DFT results

1. tetragonal CeCm₄O₁₀ [I4/mmm, tetragonal]: r2SCAN meta-GGA average interband contribution to Im(ε) in the 800–2500 nm range 4.6